Simulation summary

r²SCAN predicts that Ti2C in R-3m has a crystallographic density D$_{x}$ of 4.52 g/cm³, a signed distance to the hull of all other phases (positive above) of 21 meV/atom, an energy of cohesion of 6.39 eV per atom and a DOS at E$_{F}$ of 0.67 per eV per atom.

r²SCAN predicts that PdSb5 in P-3m1 (no spin) has a crystallographic density D$_{x}$ of 7.57 g/cm³, an energy of cohesion of 2.85 eV per atom and a DOS at E$_{F}$ of 0.50 per eV per atom.